1. RbCr3Te5 (space group C2/m): r²SCAN+rVV10 Cr-site μ_spin magnitude (incl. SOC) 3.16 μ_B, net spin magnetisation including spin-orbit coupling 3.02 μB per formula unit
2. rhombohedral PuPa3K3Se8 (space group R-3m, rhombohedral): r²SCAN+rVV10 Pa-site μ_spin magnitude (incl. SOC) 1.11 μ_B, Pu-site μ_spin magnitude (incl. SOC) 4.80 μ_B
3. Ti2AuAl (space group P4/mmm): DFT (r2SCAN) Ti-site μ_spin magnitude (incl. SOC) 0.80 μ_B, net spin magnetisation including spin-orbit coupling 2.00 μB per formula unit
4. rhombohedral Co8MnTi2Hf (space group R3m, rhombohedral): DFT (r2SCAN) Hf-site μ_spin magnitude (incl. SOC) 0.30 μ_B, Ti-site μ_spin magnitude (incl. SOC) 0.77 μ_B, Mn-site μ_spin magnitude (incl. SOC) 3.75 μ_B, net spin magnetisation including spin-orbit coupling 13.18 μB per formula unit
5. RbAgReBr6 (space group P-31c): r²SCAN+rVV10 Re-site μ_spin magnitude (incl. SOC) 1.90 μ_B
6. rhombohedral PaBaAs2 (space group R-3m, rhombohedral): r²SCAN+rVV10 Pa-site μ_spin magnitude (incl. SOC) 0.55 μ_B, net spin magnetisation including spin-orbit coupling 0.67 μB per formula unit
7. cubic Pu3MgK4O12 (space group Im-3m, cubic): r²SCAN+U Pu-site μ_spin magnitude (incl. SOC) 1.85 μ_B, O-site μ_spin magnitude (incl. SOC) 0.10 μ_B, net spin magnetisation including spin-orbit coupling 5.67 μB per formula unit
8. Li8PuO6 (space group R-3): r²SCAN+U Pu-site μ_spin magnitude (incl. SOC) 3.40 μ_B, net spin magnetisation including spin-orbit coupling 3.84 μB per formula unit
9. monoclinic GdTl3P2S8 (space group P21, monoclinic): r²SCAN+rVV10 Gd-site μ_spin magnitude (incl. SOC) 6.95 μ_B, net spin magnetisation including spin-orbit coupling 6.97 μB per formula unit
10. monoclinic NpGaKO5 (space group C2/c, monoclinic): DFT (r2SCAN) Np-site μ_spin magnitude (incl. SOC) 0.95 μ_B
11. Cs4OsO4 (space group I4/m): DFT (r2SCAN) Os-site μ_spin magnitude (incl. SOC) 0.79 μ_B
12. monoclinic Fe2MnI8 (space group C2/m, monoclinic): r²SCAN+U+rVV10 Mn-site μ_spin magnitude (incl. SOC) 4.58 μ_B, Fe-site μ_spin magnitude (incl. SOC) 3.77 μ_B